r²SCAN gives V$_{2}$F$_{7}$ (space group No. 60) (remark: the magnetic order is undecided) a largest atomic magnetic moment of 1.09 μ_B, a magnetization of 0.31 T and an energy advantage of parallel spin alignment over the best alternative arrangement of 0.0 meV per magnetic atom.